{"compound": "antimony sulfide (Sb2S3)", "space_group": "P21/c", "method": "hybrid DFT (HSE06)", "theoretical E_gap [eV]": 2.2, "experiment": "Sb2S3 (Pnma): band gap 1.63 eV (300 K, direct)"}
{"compound": "Zn2GaO2N", "space_group": "Cmc21", "method": "HSE06+D3", "theoretical E_gap [eV]": 2.7}
{"compound": "lead zirconium oxide PbZrO4", "space_group": "Cmmm", "method": "hybrid DFT (HSE06)", "theoretical E_gap [eV]": 2.5}
{"compound": "hafnium gallium phosphide Hf4GaP", "space_group": "P4/mcc", "method": "r2SCAN+rVV10", "theoretical E_gap [eV]": 0.0}
{"compound": "Ca27(SeO)(O2)26", "space_group": "I4mm", "system": "start: r²SCAN", "method": "GW (G0W0@r2SCAN)", "theoretical E_gap [eV]": 4.9}
{"compound": "α-copper indium diselenide", "method": "HSEsol", "theoretical E_gap [eV]": 0.8, "experiment": "band gap 1.04 eV (chalcopyrite)"}
{"compound": "monticellite (CaMgSiO4)", "space_group": "Pnma", "method": "hybrid DFT (HSE06)", "theoretical E_gap [eV]": 6.5}
{"compound": "Sr6CaSn(BO3)6", "space_group": "R-3", "method": "hybrid DFT (HSE06)", "theoretical E_gap [eV]": 5.9}